Simulation summary

r2SCAN meta-GGA gives an O atom (bonded to 1 In, 1 Ga and 1 Zn; 3.41 Å from the defect) at an O vacancy holding one H (charge +1; as H on metal; the missing O was bonded to 1 In, 1 Ga and 1 Zn; nearest metals Ga at 2.1 Å, Zn at 2.1 Å, In at 2.7 Å, Ga at 2.7 Å and Zn at 3.1 Å) in amorphous In-Ga-Zn oxide (In:Ga:Zn = 1:4:1) (remark: such values missed their lab check; a learned potential made the glass) a ¹⁷O quadrupolar coupling constant C_Q of 4.45 MHz and an EFG asymmetry parameter η of 0.51. PBEsol ΔSCF on r²SCAN+rVV10 geometries predicts that a surface O atom (bonded to H and 3 Hf; donating an H bond to O; 1.4 Å below the adsorbate-free surface's top heavy atom) beside reacted hexafluoroacetylacetone (enol) (split into C5HF6O2 (on Hf) and H (on O)) on (1̄11)-oriented monoclinic HfO₂ with a hydroxylated surface holding 2.3 terminal OH, 2.3 bridged OH and 2.3 H₂O per square nanometre (coverage 0.76 per nm²) (remark: its lab check passed, but had no case like this; other products may be lower) has a binding energy E_b of the oxygen 1s level with respect to the vacuum level of the surface without adsorbates (calibrated to one measured line) of 536.37 eV and an O 1s BE shift from the substrate signal of 1.49 eV. binary-encounter-Bethe (BEB) theory on G0W0 levels//ωB97X-D3(BJ) predicts that gaseous IrO2Cl2 (name: dichlorodioxoiridium) (remark: not checked against measurements) has an electron collisional ionisation rate coefficient in a Maxwellian plasma with kT_e = 2 eV of 2.1e-16 m³/s, an electron collisional ionisation rate coefficient in a Maxwellian plasma with kT_e = 3 eV of 2.1e-15 m³/s, an electron collisional ionisation rate coefficient in a Maxwellian plasma with kT_e = 5 eV of 1.6e-14 m³/s and an electron collisional ionisation rate coefficient in a Maxwellian plasma with kT_e = 10 eV of 9.1e-14 m³/s. r2SCAN meta-GGA predicts that near-interfacial V_O in an amorphous Y₂O₃/SiO₂ bilayer, both layers amorphous (5.6 Å into the amorphous SiO2 from interface 1, at a site bonded to 2 Si, Fermi level at the VBM of amorphous Y2O3, against O2 molecules) (remark: one site in one model; includes a wider rearrangement of the stack; not checked against measurements) has a formation energy (q = +1) of 5.27 eV.